Simulation summary

Calculations on a (11-20)-oriented surface of InAlPAs (space group R3m, #160) (4.1-Å-thick slab) with GGA-PBE yield a conduction band minimum below the vacuum level of 3.63 eV.
Calculations on orthorhombic cadmium stannate with SevenNet-l3i5 (machine-learned potential) yield a formation energy per atom of -1.32 eV atom⁻¹.